Computed values

Within PET-OMAD-S+D3(BJ) (machine-learned potential), ordered BeS$_{0.5}$Se$_{0.5}$ (space group I$\bar{4}$2d) (remark: without LO-TO splitting) is found to have an ω$_{max}$(Γ) of 644 cm^-1.